Task: estimate the CCSD(T)//ωB97X-D3(BJ) result for the gas-phase dissociative ionization e⁻ + GeH2(NMe2) → GeH2 + NMe2⁺ (rearranged) + 2 e⁻ (remark: not checked against measurements).
Answer: reaction threshold energy from thermochemistry at 0 K 7.86 eV

Task: estimate the CCSD(T)//ωB97X-D3(BJ) result for the gas-phase dissociative ionization e⁻ + Co(CO)(NO)(N2) → Co(CO)(NO)⁺ + N2 + 2 e⁻ (remark: not checked against measurements; some of this molecule's thresholds have a large triples correction).
Answer: reaction threshold energy from thermochemistry at 0 K 8.28 eV